First-principles data

formula, system, theory, remark, result
Ru(acac)2(CO)2(ads) → Ru(acac)2(CO)(ads) + CO(ads) on O-precovered Ru(0001) (5.0 O/nm²), "1.59 nm² cell, acac: acetylacetonate", harmonic transition-state theory on r2SCAN+rVV10//rev-vdW-DF2, "the same calculation in rev-vdW-DF2 missed its lab check on clean surfaces' barriers; any barrier to entering the layer is left out; may be too fast, as any rise to the separated fragments isn't counted", "log10 of the reaction probability per collision from the gas (300 °C, if the layer doesn't block it) 0.0"
the reaction HCOOH* → HCO* + OH* on Mo(321) precovered with 7.2 Cl per nm², 1.11 nm² cell, harmonic transition-state theory on RPBE//rev-vdW-DF2, any barrier to entering the layer is left out, "log10 of the reaction probability per collision from the gas (300 °C, if the layer doesn't block it) -11.7"
reaction Co(Me-amd)2* → Co(Me-amd)* + Me-amd* on Si-terminated CoSi2(111) precovered with 6.1 Co per nm², "1.49 nm² cell, Me-amd: N,N'-dimethylacetamidinate", harmonic transition-state theory on r2SCAN+rVV10//rev-vdW-DF2, "the same calculation in rev-vdW-DF2 missed its lab check on clean surfaces' barriers; the barrier may be too high, as the path starts above the reactants' lowest state; DFT didn't follow the whole path; may be too fast, as any rise to the separated fragments isn't counted; may be bound too weakly, as this method favours another spin", log10 of the reaction probability per collision from the gas (300 °C) 0.0
"SiHCl3* → SiHCl2* + Cl* on I-precovered, Si-terminated TaSi2(10-12) (6.5 I/nm²)", 1.53 nm² cell, harmonic transition-state theory on r2SCAN+rVV10//rev-vdW-DF2, "the same calculation in rev-vdW-DF2 missed its lab check on clean surfaces' barriers; the surface itself rearranges; the layer rearranges into a higher form than its reference, and a lower one may exist; the search may have missed a lower arrangement of the layer", "log10 of the reaction probability per collision from the gas (300 °C, if the layer doesn't block it) -28.9"
the reaction Si3H8* → SiH3SiHSiH3* + H* on Ru/Si-terminated CsCl-type RuSi(110) precovered with 7.2 Cl per nm², 0.97 nm² cell, harmonic transition-state theory on rev-vdW-DF2, "this method missed its lab check on clean surfaces' barriers; the barrier may be too high, as the path starts above the reactants' lowest state; the surface itself rearranges; any barrier to entering the layer is left out", "log10 of the reaction probability per collision from the gas (300 °C, if the layer doesn't block it) 0.0"
the reaction (CH3)2NNH2* → N(CH3)2* + NH2* on Rh(111) precovered with 2.5 Me-amd per nm², "1.57 nm² cell, Me-amd: N,N'-dimethylacetamidinate", harmonic transition-state theory on optB88-vdW//rev-vdW-DF2, "the same calculation in rev-vdW-DF2 missed its lab check on clean surfaces' barriers; any barrier to entering the layer is left out; may be too fast, as any rise to the separated fragments isn't counted", "log10 of the reaction probability per collision from the gas (300 °C, if the layer doesn't block it) 0.0"
the reaction SiHCl3* → SiCl3* + H* on Si-terminated Mo3Si(110) precovered with 14.8 F per nm², 1.35 nm² cell, harmonic transition-state theory on optB88-vdW//rev-vdW-DF2, "the same calculation in rev-vdW-DF2 missed its lab check on clean surfaces' barriers; the layer has a lower arrangement that the search missed; the surface itself rearranges; counts from the reactant's rearranged layer; the top may be too high, as its layer is in a higher form than the reactant's; may include a further rebuilding of the surface; the barrier may be too low, as DFT didn't follow the whole path", "log10 of the reaction probability per collision from the gas (300 °C, if the layer doesn't block it) -14.1"
reaction IrCp(CO)2* → Ir(cyclo[CCHCHCHCH])(CO)2* + H* on Ir(111) precovered with 5.6 CO per nm², 1.61 nm² cell, harmonic transition-state theory on rev-vdW-DF2, "this method missed its lab check on clean surfaces' barriers; may be too fast, as any rise to the separated fragments isn't counted", "log10 of the reaction probability per collision from the gas (300 °C, if the layer doesn't block it) 0.0"
elementary step SiH3CH3* → SiH2CH3* + H* on NiSi(111) (Ni/Si termination) precovered with 1.9 ethylcyclopentadienyl (EtCp) per nm², 1.54 nm² cell, harmonic transition-state theory on optB88-vdW//rev-vdW-DF2, the same calculation in rev-vdW-DF2 missed its lab check on clean surfaces' barriers; any barrier to entering the layer is left out; no saddle was found on the path, "log10 of the reaction probability per collision from the gas (300 °C, if the layer doesn't block it) -0.4"
the reaction Co(tmeda)Cl2* → Co(tmeda)Cl* + Cl* on Co/Si-terminated CoSi(100) precovered with 3.8 I per nm², "1.56 nm² cell, tmeda: tetramethylethylenediamine", harmonic transition-state theory on optB88-vdW//rev-vdW-DF2, "the same calculation in rev-vdW-DF2 missed its lab check on clean surfaces' barriers; the search may have missed a lower arrangement of the layer; any barrier to entering the layer is left out; may be too fast, as any rise to the separated fragments isn't counted", "log10 of the reaction probability per collision from the gas (300 °C, if the layer doesn't block it) 0.0"
"dissociation of adsorbed Si3H8 into adsorbed SiH3SiHSiH3 and H on Br-covered, Si-terminated tetragonal WSi2(112) (6.4 Br nm⁻²)", 1.24 nm² cell, harmonic transition-state theory on RPBE//rev-vdW-DF2, "the layer has a lower arrangement that the search missed; the surface itself rearranges; the layer rearranges into a higher form than its reference, and a lower one may exist", "log10 of the reaction probability per collision from the gas (300 °C, if the layer doesn't block it) -25.7"
reaction Al(CH3)3* → Al(CH3)2* + CH3* on Al-terminated γ-TiAl(110) precovered with 8.8 CH3 per nm², 1.37 nm² cell, harmonic transition-state theory on rev-vdW-DF2, "this method missed its lab check on clean surfaces' barriers; the layer has a lower arrangement that the search missed; the saddle has no imaginary mode on a rigid slab; the surface itself rearranges; the layer rearranges into a higher form than its reference, and a lower one may exist; the search may have missed a lower arrangement of the layer; may include a further rebuilding of the surface; the layer is metastable; may be too fast, as any rise to the separated fragments isn't counted", "log10 of the reaction probability per collision from the gas (300 °C, if the layer doesn't block it) -21.3"